DFT results

We ran rev-vdW-DF2 on an ordered monolayer of the thiol C10H5F17S (R-SH → RS* + ½ H2, R = 1H,1H,2H,2H-perfluorodecyl) on (110) face of bare tantalum (2.61 molecules per nm², 1 per cell) (remark: this kind of calculation missed its lab check) and found that its monolayer thickness (from the uncoated surface's top atom to the molecules', not counting H) is 11.1 Å.
We ran rev-vdW-DF2 on an ordered monolayer of the phosphonic acid C6H7O3P (R-PO(OH)2 → RPO3H* + ½ H2, R = phenyl) on bare Ru(0001) (3.17 molecules per nm², 1 per cell) (remark: this kind of calculation missed its lab check) and found that its monolayer thickness (from the uncoated surface's top atom to the molecules', not counting H) is 7.3 Å.
We ran rev-vdW-DF2 on an ordered monolayer of the carboxylic acid C13H26O2 (R-COOH → RCOO* + ½ H2, R = dodecyl) on (111) face of bare copper (5.21 molecules per nm², 2 per cell) (remark: this kind of calculation missed its lab check) and found that its monolayer thickness (from the uncoated surface's top atom to the molecules', not counting H) is 16.5 Å.
When an ordered monolayer of the carboxylic acid C13H26O2 (R-COOH → RCOO* + H*, R = dodecyl, H* on a surface anion) on clean monoclinic HfO₂(001) (3.79 molecules per nm², 1 per cell) is calculated with rev-vdW-DF2 (remark: this kind of calculation missed its lab check; includes a rearrangement of the surface), the monolayer thickness (from the uncoated surface's top atom to the molecules', not counting H) is 11.4 Å.